1. the reaction cyclo[CCH(O)CHCHCHCH]* + O* → cyclo[CCCH(O)CHCHCH]* + OH* on Ru(10-11): r2SCAN+rVV10//rev-vdW-DF2 (remark: the same calculation in rev-vdW-DF2 missed its lab check) E_TS − E_IS, with the reactants adsorbed separately as the initial state 1.63 eV
2. the reaction HCOOH* + O* → HCOO* + OH* on Mo(110) precovered with 6.2 O per nm², 1.12 nm² cell: r2SCAN+rVV10//rev-vdW-DF2 (remark: the same calculation in rev-vdW-DF2 missed its lab check on clean surfaces' barriers; the layer rearranges into a higher form than its reference, and a lower one may exist) E_TS − E_IS, with the reactants adsorbed separately as the initial state 0.15 eV, reverse activation energy relative to the separately adsorbed products 0.57 eV, change in apparent activation energy relative to the clean surface, both measured from the gas phase 0.72 eV